According to HSE06, tetragonal LaPd2GeSb in P4/nmm has a theoretical band gap of 0.0 eV.

According to HSE06, rhombohedral Hf2PSe in R3m has a theoretical band gap of 0.0 eV.

According to rMS-RPBEl, the (010) face of orthorhombic TiNbRu3Al in Amm2 (6.4 Å thick layer) has a theoretical band gap of 0.0 eV.

At the HSE06 level, monoclinic Ni5Pt3Sn8 in C2/m shows a theoretical band gap of 0.0 eV.